| Crystal | Symmetry | Theory | Remark | Formation energy [eV/atom] |
|---|---|---|---|---|
| Fe₂Ni₄PdPt | Pmm2 | DFT (PBEsol) | - | -0.09 |
| AgCoLaSi₂ | I4̄m2 | PET-OMat-S (machine-learned potential) | - | -0.46 |
| ClPRb₄ | P6̄m2 | r2SCAN meta-GGA | doubtful: it includes the strain energy of another functional's geometry | -0.86 |
| BaCa₂Co₆O₁₂ | P6̄ | PBE+U | - | -1.81 |